With DFT-HSE06, we obtain for Si dangling bond with N_3 backbonding near the interface of SiO₂ on Si₃N₄ (2.0 Å into the amorphous Si3N4 from interface 1, total charge +1, reaction: Si-H → bare Si + H on a nearby anion) (remark: one path at one site in one model; may include a change elsewhere in the stack; not checked against measurements) an energy of the transition state relative to the neutral passivated site alone and a hole at the valence edge of amorphous Si3N4 of 1.96 eV and an energy of the final state relative to the neutral passivated site alone and a hole at the valence edge of amorphous Si3N4 of 1.23 eV.
Calculations on a magnesium-on-aluminum substitution in α-Al₂O₃ (No. 167) (N↑ − N↓ equivalent to 1 μB at q = 0 and 0 μB at q = -1) with HISS (remark: from an extrapolated curve; such values missed their lab check) yield a lattice relaxation energy in charge state 0, starting from the relaxed structure of charge state -1 of 1.53 eV and a Huang–Rhys S of the final charge state 0 after a vertical transition at the geometry of charge state -1 of 23.
With optB88-vdW on rev-vdW-DF2 geometries, we obtain for an ordered monolayer of the thiol C6H6S (R-SH → RS* + ½ H2, R = phenyl) on clean Al(111) single-crystal surface (Γ = 4.15 molecules nm⁻², 2/cell) (remark: not checked against measurements; noisy by about 0.05 eV) a work function of the bare surface of 4.21 eV.
With ωB97M-V/SMD//B3LYP-D4, we obtain for transition state 1 of the Si(NHSiH₃)(OH)₂-NHSiH₃ + HF₂⁻ reaction in water (Si-N cleavage, silicon nitride cluster model) (3 further explicit waters, etchant at 1 mol/L, associative path; at this point: Si-F forms) a bond order (Wiberg) of the Si–N linkage to the departing fragment of 0.71, a net atomic charge of the leaving N from IAO population analysis of -1.18 e and a Wiberg bond order of the Si–F bond being formed of 0.15.
With PBEsol on rescaled r2SCAN geometries, we obtain for a single Br atom inserted into amorphous Ti₄₂Si₈N₅₀ (zero-point energy omitted, average of the model structures) (remark: not checked against measurements; an unconverged hop may be higher; leaves out a cell with no converged saddle; for H in metallic glasses such barriers are mostly above the measured ones; a learned potential made the glass) an energy barrier to permeation per permeating atom measured from gas-phase Br₂ of 3.22 eV.
With optB88-vdW//rev-vdW-DF2, we obtain for the reaction Ru(hfac)2(CO)2* + O* → Ru(CF3C(O)CC(CF3)O)(hfac)(CO)2* + OH* on Ru(0001) precovered with 5.0 O per nm² (1.59 nm² cell, hfac: hexafluoroacetylacetonate) (remark: the same calculation in rev-vdW-DF2 missed its lab check on clean surfaces' barriers) a reaction barrier referenced to the separately adsorbed reactants of 1.99 eV.
With HISS, we obtain for the magnesium–silicon complex (Mg(Si)–Si(N)) in β-Si₃N₄ (3-fold Si-coordinated N site, mean distance 1.73 Å, total magnetic moment 1 μB for q = +2 and 0 μB for q = +1, metastable configuration for q = +2) (remark: such values missed their lab check) a photon energy of vertical emission on electron capture at charge +2, if radiative of 3.25 eV, an E_abs for electron photoemission to the conduction band from q = +1 (vertical) of 5.79 eV, a vertical emission energy for radiative capture of a hole by the defect in charge state +1 of 0.84 eV and a vertical photoionization energy for hole emission from charge state +2 of 3.37 eV.
Calculations on gaseous MnCp(CO)2(PF3)⁺ (doublet, cation of: dicarbonyl(cyclopentadienyl)(trifluorophosphine)manganese) with ωB97X-D3(BJ) yield a shortest Mn–C bond length (central atom to ligand) of 1.893 angstrom, a longest Mn–C distance from the central atom to a ligand of 2.162 angstrom, a R_Mn–P of 2.181 angstrom, a C–Mn–C interatomic angle of 102 deg, a carbon–manganese–cyclopentadienyl angle of 125 deg and a θ_C-Mn-P of 88 deg.
With RPBE//r2SCAN+rVV10, we obtain for the etch step (*NH)SiF2(CH3) + H2O(g) → *NH2 + SiF2(CH3)(OH)(g) (H2O breaking the last Si-N back bond) on α-cristobalite SiO2(101) with 4.9 single silanols per nm² (1.63 nm² cell) (remark: not checked against measurements) a binding energy of the reactant to the surface (negative if bound) of -0.29 eV, a reaction energy from separated reactants to separated products of -0.47 eV, an adsorbed product complex energy with respect to the isolated reactants of -0.38 eV and a desorption energy E_des of the volatile product of -0.09 eV.
Calculations on the zirconium–vacancy complex (Zr(Hf)–V(O)) in monoclinic HfO₂ (No. 14) (charge -1, spin 1/2, on the O site with 4 Hf at a mean 2.20 Å, about C1 symmetry, nucleus: Hf with 6 O at 2.02 to 2.28 Å, 3.28 Å from the atom with the most spin) with PBEsol on HSE06 geometries yield a Voronoi atomic spin population ρ of 0.076 electrons.
Calculations on the reaction YCl3(N2H4)* + 3 H* (on O) → Y vacancy holding 3 H + YCl3(N2H4)(g) at a top Y atom (originally bonded to 5 O) on clean Y₂O₃(111) slab with the bixbyite structure (surface unit cell of 1.94 nm²) with r2SCAN+rVV10 (remark: not checked against measurements; a state may be metastable) yield an energy required for desorption of the etch product of 6.90 eV.
With DFT-HSE06, we obtain for the aluminum–indium complex (Al(Ge)–In(Ge)) in Ge-I (N↑ − N↓ equivalent to 1 μB at q = -1 and 0 μB at q = -2) (remark: the pair isn't bound at some charges; such energies were too low in their lab check) a photon energy of vertical emission on electron capture at charge -1, if radiative of 0.19 eV, an E_abs for electron photoemission to the conduction band from q = -2 (vertical) of 0.49 eV, a vertical emission energy for radiative capture of a hole by the defect in charge state -2 of 0.30 eV and a vertical photoionization energy for hole emission from charge state -1 of 0.61 eV.
With DFT (LDA), we obtain for GaN:Zn,Hf (8.33 and 8.33 cat%, respectively), layered hexagonal structure with the layers fixed flat (+2% biaxial strain relative to the wurtzite phase's (0001) plane, one Ga₄₀Zn₄Hf₄N₄₈ SQS cell) (remark: not checked against measurements) a cell length a of 3.257 angstrom and a unit-cell parameter c of 4.804 angstrom.
With RPBE//r2SCAN+rVV10, we obtain for the reaction O-InMe(dmp)* + H2O → O-In(OH)(dmp)* + CH4 (co-reactant's ligand exchange; following O-H* + InMe2(dmp) → O-InMe(dmp)* + CH4; the grafted In is bonded to two OH of the surface; dmp = 3-dimethylaminopropyl) on hydroxylated β-Ga2O3(010), with 5.8 terminal OH and 5.8 bridging OH per nm² (1.37 nm² cell) (remark: r2SCAN+rVV10 missed its lab check on barriers; a higher saddle may lie on the way; the barrier may be largely the molecule's release from another site) a forward reaction barrier from the adsorbed state of 1.49 eV, a saddle-point energy relative to the separated reactants of 1.39 eV and a barrier for the back reaction of the adsorbed products of 1.82 eV.
With rev-vdW-DF2, we obtain for outward migration of oxygen at the Al/Ir-terminated (110) surface of IrAl (O_sub → O_ads between lowest-energy sites, starting depth ≤ 2.15 Å, weakest-bound of 3 adatoms per cell (5.9 nm⁻²), the rest coadsorbed) (remark: not checked against measurements; metastable, as a structure with another adatom moved lies lower; rough, as the saddle is mainly a motion of other atoms; the saddle leads to a state with another adatom moved) a ΔE_ZPE (transition state minus initial state) of -0.02 eV.
Calculations on gaseous nBu (name: butyl radical) with G0W0@ωB97X-D3(BJ)//ωB97X-D3(BJ) (remark: not checked against measurements) yield a BE of occupied level 7 (levels counted from the highest, degeneracies grouped) of 15.0 eV, a BE of occupied level 8 (levels counted from the highest, degeneracies grouped) of 15.3 eV, a BE of occupied level 9 (levels counted from the highest, degeneracies grouped) of 16.1 eV, a BE of occupied level 10 (levels counted from the highest, degeneracies grouped) of 19.3 eV, a BE of occupied level 11 (levels counted from the highest, degeneracies grouped) of 20.6 eV and a BE of occupied level 12 (levels counted from the highest, degeneracies grouped) of 23.3 eV.
Calculations on interstitial fluorine in cubic HfC (No. 225) (F_C plus the kicked-out C atom, p_F₂ = 1 bar, competing compounds not considered) with DFT-r2SCAN (remark: not checked against measurements) yield a common logarithm of the equilibrium F-to-host atom ratio in solid solution at 100 °C of -5.3, a common logarithm of the equilibrium F-to-host atom ratio in solid solution at 400 °C of -4.3 and a common logarithm of the equilibrium F-to-host atom ratio in solid solution at 800 °C of -3.8.
Calculations on Si on As's site next to a vacancy of As in zinc-blende GaAs (F-43m) (charge +2, Cs symmetry, local vibrational mode: the 2nd highest of 3) with RPBE at r2SCAN's lattice yield a harmonic vibrational frequency (64-site supercell, single k-point) of 406 1/cm.
With optB88-vdW//rev-vdW-DF2, we obtain for the reaction Al(CH3)3Cl* → Al(CH3)2Cl* + CH3* on Mo(321) (remark: this method puts whole depositions too far uphill) an energy change of the surface reaction, each species adsorbed on its own of -1.38 eV.
Calculations on an O vacancy with added 2 H (charge +2; 1.3 Å into the amorphous In3GaZn2O8 from the interface; nearest its centre are In at 0.5 Å, O at 1.8 Å and O at 1.9 Å) in a stack of amorphous HfO₂ on an amorphous In₃GaZn₂O₈ substrate with PBEsol on HSE06 geometries (remark: atoms' shifts narrowly missed their lab check; one small model of the interface) yield a defect-induced initial-state O 1s binding-energy shift for one atom 3.9 Å from the defect center (higher-valued of 2 site types at that distance) of 0.84 eV, an initial-state O 1s BE with the defect minus that without it, for one atom 4.1 Å from the defect center of 0.57 eV, an initial-state O 1s BE with the defect minus that without it, for one atom 4.6 Å from the defect center of 0.25 eV, an initial-state Hf 4f BE with the defect minus that without it, for one atom 4.9 Å from the defect center of 0.33 eV, an initial-state O 1s BE with the defect minus that without it, for one atom 5.0 Å from the defect center of 0.34 eV and an initial-state O 1s BE with the defect minus that without it, for one atom 5.3 Å from the defect center of 0.39 eV.
With r2SCAN ΔSCF on HSE06+D3(BJ) geometries, we obtain for a Hf atom (bonded to 5 O at 1.95 to 2.24 Å and 1 F at 2.18 Å; bonded to the added F; 2.3 Å into the amorphous HfO2 from the interface) at an O vacancy with added F (charge +1; 1.0 Å into the amorphous HfO2 from the interface) in a stack of amorphous HfO₂ on single-layer MoS₂ (remark: atoms' shifts narrowly missed their lab check; one small model of the interface; the frozen core made Hf's shifts 21% too large in test molecules) a Hf 4f core-level shift with respect to the mean binding energy in the interior of a-HfO₂ without the defect of -0.19 eV.
Calculations on the reaction Ni(tmeda)(CH3)Cl* + H* → Ni(tmeda)Cl* + CH4* on Al-terminated NiAl(100) (tmeda: tetramethylethylenediamine) with optB88-vdW//rev-vdW-DF2 (remark: the same calculation in rev-vdW-DF2 missed its lab check; a bond is so stretched that an adsorbate may be little more than its pieces) yield a reaction barrier referenced to the separately adsorbed reactants of 1.21 eV.
With G0W0@ωB97X-D3(BJ)//ωB97X-D3(BJ), we obtain for gaseous IrHF (name: fluorohydridoiridium) (remark: not checked against measurements; a ground state's spin is unsure) a BE of occupied level 1 (levels counted from the highest, degeneracies grouped) of 9.4 eV, a BE of occupied level 2 (levels counted from the highest, degeneracies grouped) of 9.8 eV, a BE of occupied level 3 (levels counted from the highest, degeneracies grouped) of 9.8 eV, a BE of occupied level 4 (levels counted from the highest, degeneracies grouped) of 10.4 eV, a BE of occupied level 5 (levels counted from the highest, degeneracies grouped) of 10.6 eV and a BE of occupied level 6 (levels counted from the highest, degeneracies grouped) of 13.4 eV.
With optB88-vdW//rev-vdW-DF2, we obtain for Al(dmap)(CH3) adsorbed on Al-terminated θ-CuAl2(001) precovered with 3.3 dmap per nm² (1.83 nm² cell, dmap: 1-dimethylamino-2-propoxide) (remark: the same calculation in rev-vdW-DF2 missed its lab check on clean surfaces; the clean surface's cell may differ in width; it binds differently on the clean surface) an adsorption energy difference from the bare surface (positive if weaker) of 2.31 eV.